Relaxed structures from a DFT study of these cases:
- an O vacancy with added N near the interface of amorphous SiO2 on amorphous InGaZnO4
- an O vacancy near the interface of amorphous SiO2 on amorphous InGaZnO4

They can include metastable forms and reference structures, such as a clean host or a free molecule. Learned potentials proposed many of the starting structures, and made any amorphous part.

A periodic cell (Ga20In20NO149Si35Zn20, charge +1), relaxed in r2SCAN:
245
Lattice="11 0 0 0 11 0 0 0 26.3236" pbc="T T T"
O 4.726 10.291 0.053
O 7.493 9.744 0.153
O 6.847 1.744 0.331
Si 9.149 9.754 0.272
O 1.62 7.607 0.393
Zn 8.998 1.867 0.547
O 4.686 3.466 0.463
In 5.085 5.561 0.593
Ga 6.278 0.066 0.707
O 9.674 0.14 0.813
O 2.081 2.711 0.844
O 2.116 10.54 0.78
O 6.177 7.299 1.136
Zn 0.176 6.369 1.219
O 9.302 5.791 1.324
O 9.439 8.538 1.416
Ga 1.338 9.038 1.718
O 9.076 3.052 2.094
Zn 2.73 4.045 2.211
In 7.896 6.999 2.187
N 10.659 8.126 2.22
In 1.986 1.154 2.255
O 0.929 4.95 2.47
O 6.115 10.776 2.492
O 4.23 5.358 2.559
Zn 4.725 9.384 2.791
Ga 10.587 3.653 2.867
O 2.76 8.521 2.86
O 6.026 2.852 3.118
O 0.892 10.458 3.108
O 3.596 10.988 3.314
O 0.507 2.154 3.402
Zn 7.864 2.414 3.393
O 3.17 2.615 3.507
Ga 5.526 4.521 3.67
Zn 3.71 6.984 3.66
O 7.992 8.464 3.704
O 7.016 5.672 3.804
Zn 7.442 10.278 3.876
In 5.095 1.241 4.038
O 8.575 0.812 4.24
Ga 2.307 9.985 4.21
O 5.147 8.172 4.301
Zn 0.808 5.562 4.447
In 9.998 8.189 4.409
In 10.675 0.65 4.621
O 10.221 4.419 4.571
O 2.549 6.138 4.928
Zn 6.849 7.452 5.065
Ga 2.579 2.257 5.228
O 6.171 10.876 5.288
O 1.8 0.587 5.441
O 4.846 4.607 5.391
In 8.308 4.905 5.438
O 7.271 3.102 5.544
O 10.586 9.768 5.554
O 8.733 6.922 5.716
O 2.768 9.061 5.689
O 0.283 7.007 5.835
O 4.302 1.938 5.941
Zn 5.021 9.33 5.999
O 1.862 3.66 6.23
Ga 3.276 5.01 6.322
In 7.952 1.223 6.368
O 10.128 1.771 6.356
Ga 1.981 7.557 6.434
Zn 10.84 3.557 6.49
Ga 5.657 3.476 6.69
O 6.285 7.962 6.974
O 9.453 4.78 7.278
Ga 10.045 6.639 7.307
In 2.065 10.492 7.299
O 3.133 6.469 7.412
O 8.272 10.493 7.44
Zn 10.137 9.755 7.451
O 6.167 1.823 7.629
O 6.633 4.919 7.574
O 4.274 10.169 7.622
Ga 4.527 0.992 7.719
O 4.013 3.932 7.872
Ga 7.594 8.863 7.931
O 1.53 8.586 8.034
O 2.748 1.315 8.182
O 9.287 8.093 8.17
Zn 10.331 1.576 8.427
Zn 5.667 6.641 8.38
O 0.326 10.932 8.439
O 8.505 2.252 8.475
Ga 2.389 3.077 8.461
Ga 7.957 4.058 8.613
O 0.428 6.127 8.573
O 0.531 3.256 8.697
In 2.28 7.015 9.343
Ga 6.824 1.524 9.435
O 4.347 7.693 9.492
Ga 10.765 4.746 9.575
O 6.894 9.137 9.621
O 5.023 0.763 9.715
In 4.798 9.655 9.816
O 6.616 3.357 9.916
Zn 4.833 4.151 9.859
O 8.941 4.975 9.898
Zn 0.884 9.715 10.016
O 3.119 3.083 10.235
O 6.258 6.136 10.387
O 3.463 5.604 10.541
O 2.821 10.168 10.733
O 7.646 0.751 10.876
O 10.297 10.447 10.86
In 3.124 1.177 11
O 1.349 8.044 11.014
In 8.363 9.715 10.975
O 0.511 5.045 11.248
Ga 7.912 5.893 11.196
Ga 4.755 6.779 11.299
O 9.753 2.581 11.42
Zn 2.332 4.33 11.507
O 8.938 7.355 11.65
Ga 10.572 0.982 11.879
In 7.731 2.693 11.857
O 1.27 1.693 11.977
O 4.769 8.567 12.016
O 5.687 2.547 12.34
In 0.12 6.963 12.316
Zn 10.579 3.9 12.589
O 7.582 4.699 12.565
In 2.692 8.989 12.722
O 7.58 9.533 12.89
O 4.549 5.773 13.042
O 3.582 1.142 13.068
O 2.179 6.926 13.348
O 9.903 0.109 13.425
O 2.424 4.231 13.437
Si 5.088 1.579 13.536
Ga 5.748 9.239 13.542
O 10.254 5.548 13.632
Zn 8.499 7.917 13.558
O 5.913 0.182 13.673
O 10.398 8.443 13.66
O 1.353 10.217 13.722
Zn 7.889 0.244 13.85
In 5.929 4.274 13.884
Si 3.1 5.681 13.875
In 1.903 2.101 14.027
O 8.204 2.155 14.028
O 10.847 2.729 14.122
Si 10.824 9.933 14.132
O 6.6 7.752 14.362
O 4.063 9.242 14.499
O 5.051 2.593 14.766
Si 9.468 2.596 14.982
Si 9.765 5.51 15.179
O 8.637 6.694 15.366
O 9.107 4.08 15.535
O 6.359 5.313 15.536
O 3.421 5.68 15.459
Si 6.981 6.757 15.603
O 10.371 10.056 15.697
O 2.027 2.031 16.016
O 0.024 5.775 16.139
Si 4.039 9.702 16.078
O 9.723 1.579 16.211
O 5.391 10.564 16.282
O 7.897 10.795 16.443
O 2.739 10.549 16.489
Si 9.508 0.035 16.651
O 4.374 3.752 17.035
Si 3.586 5.138 16.992
O 6.63 7.45 17.014
O 4.175 8.456 17.084
Si 6.509 0.186 17.248
Si 2.446 1.012 17.169
O 6.297 1.785 17.358
O 2.085 4.983 17.6
Si 0.567 5.536 17.634
Si 4.96 2.548 17.913
Si 5.242 7.519 17.858
O 3.78 1.442 18.006
O 4.459 6.117 17.95
O 9.917 10.75 18.176
O 1.281 0.873 18.288
O 0.545 6.992 18.35
O 10.593 4.518 18.441
O 6.476 10.546 18.74
Si 10.906 0.665 19.089
O 10.067 2.038 19.286
O 5.721 8.088 19.304
O 5.404 3.131 19.366
O 2.586 8.131 19.642
Si 10.364 3.554 19.721
Si 1.161 7.363 19.783
Si 5.886 9.597 19.911
O 3.179 3.996 20.406
O 4.369 9.976 20.371
O 0.192 10.971 20.518
O 0.708 3.465 20.6
Si 4.762 3.855 20.644
O 1.403 5.999 20.607
O 0.165 8.338 20.607
O 9.177 4.121 20.687
O 5.307 5.37 20.881
Si 3.333 8.853 20.895
Si 1.814 4.514 21.059
O 6.784 9.687 21.253
Si 0.58 9.688 21.416
O 2.172 9.602 21.748
O 4.079 7.68 21.752
O 5.035 2.975 21.973
Si 5.025 6.412 22.086
Si 8.862 3.889 22.257
O 7.624 2.88 22.428
O 6.479 6.932 22.537
O 1.922 4.549 22.668
O 6.11 0.741 22.792
O 10.816 9.746 22.834
Si 6.746 10.255 22.794
Si 6.18 2.337 22.909
O 10.189 3.354 23.005
O 8.475 5.278 23.042
O 8.952 7.89 22.983
O 4.319 5.571 23.31
Si 7.863 6.753 23.317
O 8.299 10.415 23.289
Si 9.455 9.326 23.564
Si 2.826 5.165 23.833
O 5.945 9.323 23.822
O 5.885 2.784 24.441
O 2.167 6.562 24.375
Si 10.573 3.429 24.584
O 0.822 2.43 24.865
O 7.579 6.808 24.932
O 2.91 3.981 24.959
O 2.806 9.237 24.986
O 10.757 4.942 25.174
O 9.741 9.236 25.176
O 3.066 1.119 25.27
O 9.198 2.975 25.363
Si 2.289 2.572 25.545
Si 2.663 7.66 25.453
In 6.072 8.307 25.556
In 8.748 5.127 25.774
O 4.193 7.171 25.843
Si 3.184 10.583 25.849
Si 6.05 3.048 26.022
O 6.865 4.454 26.297

A periodic cell (Ga20In20NO149Si35Zn20, charge +2, net moment 1 μB), relaxed in r2SCAN:
245
Lattice="11 0 0 0 11 0 0 0 26.3236" pbc="T T T"
Si 9.213 10.136 0.041
O 4.679 10.341 0.038
O 6.832 4.631 0.07
O 7.542 9.955 0.082
O 9.656 0.584 0.449
O 6.675 1.937 0.362
O 1.482 7.583 0.422
O 4.596 3.777 0.54
Zn 8.768 2.203 0.628
Ga 6.244 0.2 0.664
O 2.175 2.468 0.741
Zn 0.415 5.841 0.658
O 1.984 10.377 0.715
In 5.268 5.83 0.913
O 9.476 6.179 1.072
O 9.865 9.09 1.164
O 6.301 7.696 1.27
Ga 0.74 9.009 1.547
In 8.329 7.679 1.77
Zn 3.012 3.804 1.984
In 1.928 0.961 2.185
O 9.016 3.222 2.237
O 1.038 4.715 2.207
O 6.252 10.812 2.442
O 4.283 5.307 2.698
Zn 5.146 9.224 2.741
Ga 10.681 3.563 2.874
N 0.816 7.604 3.043
O 0.805 10.28 3.045
O 3.621 10.534 3.143
O 5.997 2.726 3.173
O 2.141 7.982 3.185
O 0.472 1.986 3.326
O 3.18 2.316 3.406
Zn 7.857 2.409 3.526
O 8.284 8.517 3.648
Ga 5.594 4.405 3.773
In 5.02 1.031 3.939
O 7.032 5.549 3.91
Zn 3.721 6.802 3.9
Zn 0.821 5.77 4.042
Zn 7.519 10.259 3.985
O 5.158 8.003 4.208
Ga 2.252 9.841 4.188
O 8.612 0.794 4.333
O 10.393 4.463 4.527
In 10.703 0.585 4.672
In 10.001 8.096 4.811
O 2.457 5.974 5.031
Zn 6.841 7.277 4.962
Ga 2.65 2.137 5.207
O 6.035 10.629 5.157
O 1.878 0.446 5.332
O 4.81 4.483 5.441
In 8.432 4.87 5.386
O 7.357 3.068 5.57
O 2.799 8.9 5.657
O 10.816 9.733 5.661
O 8.622 6.901 5.798
O 4.359 1.796 5.883
Zn 4.974 9.182 6
O 0.245 6.908 6.059
O 1.923 3.472 6.267
O 10.252 1.779 6.367
Zn 10.941 3.596 6.418
Ga 3.248 4.873 6.387
In 8.099 1.265 6.478
Ga 1.979 7.43 6.504
Ga 5.709 3.416 6.721
O 6.245 7.862 6.932
O 8.319 10.319 7.142
O 9.496 4.718 7.27
In 2.081 10.388 7.268
O 3.15 6.347 7.472
Ga 10.094 6.532 7.531
O 6.213 1.724 7.614
O 6.652 4.847 7.614
Zn 10.164 9.693 7.56
O 4.274 10.079 7.621
Ga 4.553 0.901 7.67
Ga 7.575 8.784 7.844
O 4.059 3.805 7.9
O 2.769 1.221 8.11
O 1.576 8.511 8.077
O 9.273 8.039 8.223
Zn 10.441 1.568 8.446
Zn 5.666 6.564 8.38
O 0.375 10.885 8.446
O 8.563 2.177 8.475
Ga 2.432 2.961 8.487
Ga 7.998 3.996 8.619
O 0.46 6.041 8.738
O 0.59 3.192 8.755
In 2.321 6.952 9.41
Ga 6.792 1.458 9.469
O 4.377 7.635 9.514
O 6.921 9.197 9.524
O 5.018 0.713 9.7
Ga 10.815 4.616 9.698
In 4.809 9.6 9.814
O 6.652 3.294 9.911
Zn 4.861 4.083 9.877
O 8.981 4.929 9.895
Zn 0.934 9.688 10.06
O 3.148 3.007 10.255
O 6.304 6.114 10.392
O 3.525 5.532 10.569
O 2.851 10.125 10.762
O 10.311 10.424 10.833
O 7.674 0.709 10.88
In 8.386 9.649 10.947
O 1.378 8.01 11.046
In 3.168 1.123 11.057
Ga 7.951 5.864 11.198
O 0.564 4.986 11.338
Ga 4.803 6.731 11.328
O 9.781 2.571 11.402
Zn 2.39 4.266 11.542
O 8.965 7.337 11.638
Ga 10.585 0.955 11.864
In 7.748 2.66 11.855
O 1.29 1.645 11.985
O 4.796 8.529 12.025
O 5.694 2.521 12.326
In 0.151 6.936 12.351
Zn 10.565 3.883 12.632
O 7.611 4.667 12.56
In 2.715 8.953 12.756
O 7.592 9.494 12.855
O 3.608 1.131 13.115
O 4.587 5.756 13.072
O 9.921 0.086 13.409
O 2.203 6.894 13.36
Si 5.127 1.566 13.548
O 2.476 4.2 13.466
Ga 5.764 9.225 13.545
O 5.944 0.159 13.649
O 10.216 5.547 13.636
Zn 8.512 7.899 13.564
O 10.406 8.422 13.674
O 1.364 10.188 13.74
Zn 7.915 0.212 13.804
In 5.982 4.262 13.912
Si 3.132 5.659 13.897
In 1.904 2.085 14.022
O 8.217 2.129 14.005
O 10.85 2.716 14.137
Si 10.832 9.915 14.142
O 6.627 7.77 14.397
O 4.072 9.245 14.507
O 5.148 2.572 14.784
Si 9.46 2.587 14.978
Si 9.749 5.497 15.19
O 8.646 6.695 15.408
O 9.075 4.069 15.52
O 3.423 5.698 15.483
O 6.361 5.331 15.557
Si 6.99 6.771 15.639
O 10.352 10.055 15.699
O 2.104 2.093 15.993
O 0.035 5.722 16.12
Si 4.035 9.741 16.079
O 9.716 1.583 16.209
O 5.364 10.643 16.25
O 7.88 10.809 16.436
O 2.726 10.581 16.492
Si 9.489 0.041 16.647
Si 3.582 5.158 17.014
O 4.386 3.78 17.051
O 6.634 7.46 17.05
O 4.201 8.515 17.104
Si 6.494 0.228 17.226
Si 2.455 1.06 17.152
O 6.304 1.826 17.385
O 2.081 4.985 17.622
Si 0.567 5.549 17.626
Si 4.957 2.572 17.931
Si 5.239 7.548 17.881
O 3.779 1.463 18.019
O 4.439 6.156 17.969
O 1.237 0.997 18.215
O 9.899 10.808 18.179
O 0.554 7.035 18.274
O 10.567 4.593 18.48
O 6.436 10.567 18.705
Si 10.884 0.772 19.042
O 10.018 2.123 19.29
O 5.709 8.119 19.335
O 5.363 3.154 19.399
O 2.581 8.135 19.615
Si 1.129 7.419 19.719
Si 10.317 3.632 19.755
Si 5.838 9.653 19.888
O 4.316 10.007 20.342
O 3.122 4.087 20.391
O 0.246 0.093 20.455
O 0.135 8.445 20.48
Si 4.7 3.916 20.638
O 1.3 6.068 20.588
O 0.651 3.53 20.652
O 9.136 4.219 20.737
O 5.266 5.424 20.876
Si 3.301 8.871 20.872
Si 1.759 4.602 21.055
O 6.708 9.846 21.238
Si 0.574 9.775 21.305
O 2.14 9.627 21.711
O 4.015 7.707 21.774
O 4.945 3.075 22.003
Si 4.975 6.449 22.087
Si 8.815 4.036 22.308
O 7.54 3.08 22.512
O 6.424 7 22.519
O 1.9 4.673 22.661
O 10.768 9.862 22.687
Si 6.689 10.425 22.762
O 6.048 0.906 22.89
O 8.857 8.055 22.912
Si 6.096 2.506 22.969
O 10.146 3.503 23.059
O 8.482 5.44 23.147
O 8.26 10.617 23.163
O 4.328 5.589 23.34
Si 7.798 6.921 23.309
Si 9.399 9.511 23.405
O 5.94 9.443 23.789
Si 2.878 5.054 23.86
O 5.781 3.013 24.491
Si 10.516 3.485 24.634
O 2.26 6.343 24.658
O 2.917 3.714 24.799
O 0.668 2.388 24.901
O 7.509 7.008 24.936
O 2.814 9.098 24.973
O 9.73 9.479 24.99
O 2.91 0.928 25.099
O 10.842 4.969 25.28
Si 2.202 2.387 25.433
O 9.068 3.22 25.365
Si 2.667 7.587 25.593
In 5.993 8.508 25.555
In 8.675 5.315 25.684
Si 3.096 10.473 25.817
Si 5.922 3.277 26.07
O 4.208 7.27 26.108

A periodic cell (Ga20In20NO149Si35Zn20, net moment 1 μB), relaxed in r2SCAN:
245
Lattice="11 0 0 0 11 0 0 0 26.3236" pbc="T T T"
O 4.67 10.373 0.009
O 6.806 4.651 0.062
O 7.526 10.004 0.058
Si 9.204 10.126 0.062
O 9.664 0.583 0.428
O 6.671 1.96 0.37
O 1.481 7.582 0.404
O 4.576 3.783 0.542
Zn 8.769 2.194 0.627
Ga 6.226 0.222 0.673
O 2.176 2.438 0.739
O 1.99 10.366 0.726
Zn 0.41 5.896 0.753
In 5.25 5.865 0.936
O 9.473 6.161 1.151
O 9.834 9.078 1.176
O 6.262 7.759 1.296
Ga 0.73 8.93 1.639
In 8.306 7.658 1.874
Zn 3.009 3.803 1.982
In 1.932 0.939 2.2
O 9.033 3.224 2.225
O 1.075 4.656 2.179
O 6.225 10.844 2.451
O 4.26 5.341 2.712
Zn 5.13 9.207 2.686
Ga 10.696 3.56 2.877
O 0.755 10.32 3.047
N 0.601 7.555 3.066
O 5.991 2.785 3.195
O 2.086 8.089 3.191
O 3.61 10.542 3.165
O 0.506 2.01 3.368
O 3.19 2.325 3.396
Zn 7.846 2.459 3.523
O 8.23 8.546 3.732
Ga 5.594 4.478 3.779
Zn 3.656 6.912 3.826
In 5.012 1.058 3.939
O 7.046 5.618 3.906
Zn 0.882 5.783 3.941
Zn 7.506 10.299 3.974
O 5.144 8.058 4.236
Ga 2.223 9.787 4.163
O 8.604 0.841 4.319
O 10.423 4.491 4.519
In 10.693 0.588 4.669
In 10.147 8.092 4.687
O 2.47 6.01 5.015
Zn 6.9 7.366 4.957
Ga 2.616 2.15 5.178
O 6.078 10.727 5.209
O 1.859 0.461 5.332
In 8.468 4.932 5.358
O 4.824 4.521 5.455
O 7.368 3.139 5.591
O 2.78 8.948 5.712
O 10.752 9.767 5.699
O 8.719 6.947 5.819
O 4.322 1.82 5.883
Zn 4.983 9.225 5.963
O 0.284 6.956 6.13
O 1.925 3.486 6.279
In 8.063 1.287 6.44
O 10.229 1.821 6.353
Zn 10.932 3.636 6.375
Ga 3.24 4.904 6.353
Ga 1.992 7.465 6.533
Ga 5.72 3.467 6.725
O 6.259 7.89 6.92
In 2.061 10.427 7.247
O 9.49 4.748 7.295
O 8.269 10.424 7.307
O 3.138 6.35 7.484
Ga 10.059 6.604 7.498
Ga 4.554 0.929 7.631
O 6.199 1.776 7.608
Zn 10.12 9.743 7.552
O 4.298 10.106 7.607
O 6.632 4.885 7.665
Ga 7.565 8.812 7.846
O 4.058 3.832 7.902
O 2.784 1.224 8.162
O 1.634 8.568 8.169
O 9.255 8.091 8.284
Zn 10.435 1.608 8.394
Zn 5.667 6.582 8.358
O 0.363 10.925 8.439
O 8.552 2.197 8.473
Ga 2.434 2.981 8.459
Ga 8.015 4.018 8.601
O 0.598 3.22 8.756
O 0.415 6.119 8.779
Ga 6.827 1.455 9.441
In 2.325 6.937 9.419
O 4.391 7.621 9.517
O 6.887 9.14 9.543
O 5.051 0.715 9.701
Ga 10.817 4.651 9.671
In 4.793 9.605 9.749
Zn 4.872 4.089 9.839
O 6.662 3.289 9.922
O 8.982 4.886 9.938
Zn 0.957 9.636 9.976
O 3.157 3.014 10.248
O 6.314 6.103 10.424
O 3.529 5.533 10.586
O 2.869 10.111 10.752
O 10.345 10.341 10.838
O 7.706 0.694 10.871
In 8.404 9.61 10.875
In 3.188 1.113 10.998
O 1.405 7.999 11.082
Ga 7.958 5.848 11.21
O 0.573 4.967 11.332
Ga 4.812 6.728 11.323
O 9.803 2.526 11.409
Zn 2.4 4.253 11.535
O 8.992 7.307 11.647
Ga 10.605 0.901 11.815
In 7.769 2.676 11.807
O 1.304 1.599 11.968
O 4.783 8.498 12.049
O 5.732 2.511 12.348
In 0.157 6.909 12.343
Zn 10.599 3.841 12.616
O 7.631 4.656 12.585
In 2.711 8.935 12.726
O 7.584 9.465 12.789
O 3.63 1.116 13.079
O 4.591 5.73 13.088
O 9.943 0.062 13.39
O 2.202 6.87 13.383
Si 5.139 1.544 13.544
O 2.48 4.171 13.467
Zn 8.521 7.902 13.54
Ga 5.768 9.208 13.527
Zn 7.932 0.212 13.633
O 10.239 5.507 13.635
O 5.957 0.136 13.65
O 10.415 8.395 13.685
O 1.38 10.163 13.766
In 5.984 4.233 13.898
Si 3.133 5.633 13.897
In 1.916 2.037 13.991
O 8.231 2.103 13.982
O 10.87 2.692 14.146
Si 10.84 9.891 14.136
O 6.662 7.786 14.415
O 4.081 9.233 14.511
O 5.142 2.542 14.789
Si 9.467 2.551 14.96
Si 9.757 5.457 15.178
O 8.66 6.656 15.411
O 9.079 4.031 15.514
O 6.356 5.323 15.539
O 3.415 5.674 15.491
Si 7.009 6.751 15.632
O 10.344 10.032 15.691
O 2.122 2.049 15.97
O 0.038 5.679 16.122
Si 4.047 9.721 16.076
O 9.709 1.554 16.204
O 5.361 10.644 16.26
O 2.733 10.543 16.516
O 7.88 10.772 16.491
Si 9.486 0.014 16.643
Si 3.584 5.143 17.015
Si 2.467 1.035 17.144
O 4.389 3.766 17.056
O 6.656 7.421 17.058
O 4.229 8.494 17.101
Si 6.492 0.215 17.238
O 6.313 1.816 17.396
O 2.087 4.97 17.637
Si 0.565 5.516 17.627
Si 4.961 2.558 17.933
Si 5.259 7.525 17.879
O 3.785 1.448 18.018
O 4.445 6.139 17.971
O 1.251 0.991 18.213
O 9.928 10.774 18.17
O 0.533 7.004 18.275
O 10.573 4.552 18.481
O 6.407 10.564 18.72
Si 10.901 0.743 19.035
O 10.025 2.086 19.29
O 5.72 8.101 19.335
O 5.361 3.14 19.403
O 2.562 8.102 19.611
Si 1.109 7.388 19.719
Si 10.323 3.593 19.76
Si 5.825 9.635 19.896
O 4.296 9.97 20.338
O 0.265 0.06 20.446
O 3.126 4.082 20.396
O 0.119 8.417 20.48
O 0.662 3.492 20.649
Si 4.704 3.902 20.647
O 1.277 6.035 20.583
O 9.137 4.174 20.729
O 5.282 5.405 20.878
Si 3.287 8.83 20.872
Si 1.756 4.577 21.062
O 6.694 9.842 21.238
Si 0.565 9.743 21.312
O 2.13 9.584 21.713
O 4.003 7.668 21.762
O 4.945 3.055 22.004
Si 4.976 6.423 22.098
Si 8.81 4.032 22.309
O 7.536 3.071 22.516
O 6.411 6.996 22.529
O 1.89 4.656 22.662
O 10.76 9.846 22.688
Si 6.691 10.42 22.768
O 6.045 0.9 22.89
O 8.837 8.063 22.898
Si 6.094 2.5 22.987
O 10.142 3.517 23.067
O 8.476 5.452 23.079
O 8.267 10.627 23.136
O 4.319 5.552 23.327
Si 7.795 6.915 23.313
Si 9.386 9.507 23.416
O 5.959 9.425 23.783
Si 2.862 5.051 23.869
O 5.767 3.008 24.498
O 2.252 6.369 24.61
Si 10.5 3.518 24.653
O 2.896 3.714 24.804
O 0.646 2.41 24.905
O 7.525 6.996 24.933
O 2.799 9.112 24.956
O 9.706 9.472 24.994
O 2.87 0.923 25.069
O 10.828 4.994 25.304
Si 2.18 2.38 25.439
O 9.049 3.239 25.367
Si 2.656 7.598 25.578
In 6.001 8.524 25.579
In 8.676 5.333 25.77
Si 3.074 10.48 25.821
Si 5.905 3.293 26.084
O 4.202 7.271 26.065

A periodic cell (Ga20In20NO149Si35Zn20, charge +1, net moment 2 μB), relaxed in r2SCAN:
245
Lattice="11 0 0 0 11 0 0 0 26.3236" pbc="T T T"
O 6.864 4.57 0.031
O 7.621 9.967 0.15
Si 9.319 10.115 0.082
O 4.721 10.298 0.095
O 6.706 1.9 0.406
O 9.742 0.581 0.466
O 1.575 7.48 0.472
Zn 8.816 2.172 0.621
O 4.632 3.756 0.581
Ga 6.278 0.156 0.726
Zn 0.45 5.83 0.651
O 2.182 2.471 0.76
O 2.058 10.386 0.809
In 5.357 5.81 0.92
O 9.537 6.11 1.103
O 9.985 9.061 1.15
O 6.533 7.535 1.163
In 8.508 7.696 1.836
Ga 0.997 8.788 1.82
Zn 3.017 3.865 1.986
In 1.911 0.994 2.227
O 9.064 3.254 2.2
O 1.083 4.69 2.187
O 6.091 10.793 2.499
O 4.317 5.412 2.698
Zn 4.674 9.376 2.699
O 2.803 8.476 2.815
Ga 10.711 3.596 2.888
N 0.18 7.508 3.104
O 0.787 10.276 3.148
O 6.033 2.853 3.192
O 3.541 10.942 3.336
O 0.483 2.02 3.385
Zn 7.885 2.484 3.479
O 3.174 2.55 3.474
O 8.15 8.556 3.684
Ga 5.577 4.523 3.798
Zn 3.696 7.005 3.769
O 7.039 5.635 3.93
Zn 0.872 5.878 3.884
Zn 7.433 10.309 3.887
In 5.054 1.218 4.02
Ga 2.292 9.824 4.148
O 8.58 0.843 4.253
O 5.167 8.233 4.29
O 10.406 4.516 4.532
In 10.664 0.598 4.692
In 9.988 8.135 4.757
Zn 6.855 7.406 4.891
O 2.456 6.126 4.959
Ga 2.576 2.213 5.189
O 6.19 10.914 5.308
O 1.776 0.567 5.438
In 8.444 4.946 5.364
O 4.804 4.59 5.471
O 7.314 3.167 5.631
O 2.676 9.002 5.716
O 10.562 9.812 5.755
O 8.614 6.964 5.876
O 4.282 1.892 5.95
Zn 5.056 9.322 5.982
O 0.207 6.993 6.152
O 10.097 1.865 6.34
O 1.894 3.55 6.322
Ga 3.194 4.981 6.305
In 7.918 1.232 6.373
Zn 10.884 3.653 6.36
Ga 1.912 7.516 6.518
Ga 5.672 3.51 6.75
O 6.235 7.948 6.957
O 9.435 4.766 7.314
In 2.055 10.485 7.266
O 3.04 6.39 7.464
Ga 10.014 6.623 7.538
O 8.214 10.513 7.489
Zn 10.079 9.81 7.632
O 4.285 10.164 7.593
Ga 4.558 0.983 7.676
O 6.173 1.852 7.685
O 6.577 4.895 7.748
O 4.021 3.901 7.903
Ga 7.541 8.847 7.876
O 1.591 8.616 8.186
O 2.804 1.257 8.302
Zn 10.373 1.643 8.336
O 9.221 8.122 8.337
O 0.364 0.001 8.439
Ga 2.398 3.048 8.424
Zn 5.672 6.632 8.366
O 8.508 2.209 8.568
Ga 7.998 4.028 8.603
O 0.562 3.239 8.745
O 0.355 6.138 8.821
In 2.284 6.949 9.404
Ga 6.874 1.466 9.525
O 4.352 7.655 9.491
O 6.859 9.138 9.585
Ga 10.795 4.638 9.71
O 5.106 0.706 9.767
Zn 4.854 4.134 9.781
In 4.785 9.621 9.763
Zn 0.939 9.623 9.942
O 6.621 3.3 10.03
O 8.95 4.893 9.962
O 3.133 3.07 10.24
O 6.308 6.184 10.408
O 3.532 5.571 10.56
O 2.844 10.103 10.728
O 10.275 10.307 10.725
In 3.087 1.123 10.82
In 8.425 9.436 10.872
O 7.743 0.772 11.066
O 1.397 8.014 11.096
Ga 7.948 5.923 11.172
O 0.614 4.985 11.326
Ga 4.785 6.783 11.285
O 9.881 2.631 11.393
Ga 10.489 0.901 11.645
Zn 2.473 4.288 11.569
O 9.004 7.347 11.638
In 7.867 2.852 11.812
O 1.235 1.462 11.873
O 4.764 8.532 12.043
In 0.184 6.888 12.351
O 5.742 2.634 12.5
O 7.601 4.792 12.591
Zn 10.877 3.794 12.695
In 2.695 8.971 12.707
O 7.538 9.412 12.771
O 3.605 1.099 12.937
O 4.545 5.818 13.075
O 9.909 0.063 13.268
Zn 7.878 0.289 13.261
O 2.175 6.974 13.444
Si 5.066 1.481 13.482
O 2.405 4.278 13.462
Ga 5.752 9.182 13.545
O 5.923 0.135 13.626
O 10.28 5.478 13.625
Zn 8.522 7.905 13.585
O 10.428 8.417 13.636
In 5.956 4.414 13.842
O 1.337 10.259 13.808
In 1.73 1.493 13.938
O 8.223 2.122 13.896
Si 3.082 5.694 13.909
Si 10.762 9.924 14.089
O 10.891 2.583 14.185
O 6.642 7.787 14.476
O 4.046 9.255 14.502
O 5.117 2.603 14.672
Si 9.433 2.517 14.925
Si 9.778 5.431 15.16
O 8.676 6.642 15.364
O 9.079 4.011 15.46
O 3.453 5.695 15.488
O 6.377 5.303 15.565
O 10.25 10.051 15.624
Si 7.033 6.738 15.669
O 2.389 1.861 15.783
O 0.033 5.643 16.132
Si 4.039 9.652 16.099
O 9.583 1.531 16.187
O 5.312 10.633 16.267
O 2.715 10.408 16.624
O 7.826 10.688 16.579
Si 9.413 10.99 16.642
O 4.395 3.708 16.986
Si 3.602 5.108 16.997
O 4.295 8.388 17.049
Si 2.504 0.966 17.103
O 6.722 7.345 17.126
Si 6.443 0.176 17.274
O 6.276 1.787 17.372
O 2.105 4.917 17.604
Si 0.58 5.461 17.632
Si 4.941 2.535 17.941
Si 5.295 7.452 17.906
O 1.193 1.087 18.033
O 3.763 1.423 18.034
O 4.482 6.06 17.981
O 9.958 10.738 18.131
O 0.549 6.943 18.287
O 10.609 4.476 18.48
O 6.317 10.559 18.762
Si 10.943 0.717 18.97
O 10.047 2.023 19.309
O 5.337 3.142 19.39
O 5.707 8.068 19.353
Si 1.091 7.338 19.744
O 2.561 8.02 19.65
Si 10.352 3.532 19.771
Si 5.784 9.597 19.935
O 0.449 0.006 20.317
O 3.136 4.112 20.411
O 4.255 9.914 20.375
O 0.1 8.392 20.467
O 1.216 5.994 20.627
O 0.689 3.444 20.67
Si 4.71 3.896 20.66
O 9.146 4.103 20.713
O 5.33 5.38 20.89
Si 3.274 8.754 20.917
Si 1.756 4.554 21.099
Si 0.58 9.722 21.276
O 6.661 9.786 21.271
O 4.026 7.612 21.798
O 2.108 9.48 21.768
O 4.949 3.031 22.004
Si 5.027 6.387 22.12
Si 8.827 3.981 22.296
O 7.533 3.051 22.539
O 6.46 6.983 22.528
O 10.712 9.946 22.595
O 1.925 4.636 22.695
Si 6.671 10.388 22.794
O 6.015 0.864 22.869
O 8.886 8.073 22.874
Si 6.09 2.461 22.992
O 10.157 3.448 23.046
O 8.543 5.432 23.019
O 8.241 10.624 23.147
O 4.381 5.504 23.346
Si 7.87 6.894 23.27
Si 9.396 9.535 23.392
O 5.97 9.407 23.848
Si 2.918 5.02 23.892
O 5.767 2.922 24.52
Si 10.546 3.463 24.623
O 2.335 6.337 24.654
O 2.953 3.683 24.825
O 0.706 2.37 24.885
O 7.621 6.949 24.889
O 2.834 9.08 25.047
O 9.749 9.514 24.963
O 2.949 0.901 25.142
O 10.873 4.951 25.247
O 9.101 3.199 25.358
Si 2.227 2.356 25.46
Si 2.745 7.554 25.64
In 6.131 8.46 25.609
In 8.713 5.291 25.736
Si 3.128 10.452 25.897
Si 5.939 3.226 26.097
O 4.299 7.242 26.102
